Q: What does HSE06 give for Mg6Y3ScCo4 (space group Cm) (remark: doubtful: the reference from which the result counts may be unsound)?
A: The energy of mixing from Mg3Y2Co2 and Mg3Sc2Co2 in the Cmmm structure is 9.333 meV/atom.